orthorhombic GaB2N2As (Fmm2), with the lattice vectors of AlB2N2As / r2SCAN+rVV10 / average electron effective mass: 0.32 m₀
trigonal MgCdS2 (P3m1), +2% biaxial strain in (10-10), no Poisson relaxation / DFT-PBEsol / average electron effective mass: 0.18 m₀
rhombohedral stannic sulfide (SnS2) (R-3m) / rev-vdW-DF2 / average electron effective mass: 0.43 m₀
trigonal La2STeH2 (P-3m1) / DFT-PBEsol / average electron effective mass: 0.31 m₀
R-niobia / rVV10 / average electron effective mass: 0.66 m₀ [experiment: Nb2O5 (phase not stated): electron mass 3 m_e (density-of-states)]
C4H4Br2 (P-1) / rVV10 / average electron effective mass: 1.23 m₀
trigonal NaLiZnS2 (P3m1), +1.5% biaxial strain in (0001), no Poisson relaxation / TASK / average electron effective mass: 0.29 m₀
triclinic As4SeO7 (P-1) / r2SCAN+D3(BJ) / average electron effective mass: 1.20 m₀
orthorhombic lithium aluminum diselenide (LiAlSe2) (Aem2) / DFT-PBEsol / average electron effective mass: 0.30 m₀
Bi2WO6 (Aea2), -2% biaxial strain in the (100) plane / DFT-r2SCAN (remark: doubtful) / average electron effective mass: 1.69 m₀
orthorhombic Ba2ScBiPb2O9 (Cmmm) / DFT-r2SCAN / average electron effective mass: 0.44 m₀
monoclinic C20H12Cl2N4O4 (Cc) / MVS (remark: doubtful) / average electron effective mass: 8.28 m₀
LiNbO2 (P63/mmc), -3% uniaxial strain along [1-100] / mTASK / average electron effective mass: 1.24 m₀
monoclinic C2H6Mg (P21/c) / rVV10 / average electron effective mass: 0.47 m₀
hexagonal InGaS3 (P61), under biaxial strain of -2% in the (0001) plane / DFT-r2SCAN / average electron effective mass: 0.25 m₀
SnAl2O4 (Cmcm) / DFT-r2SCAN / average electron effective mass: 0.54 m₀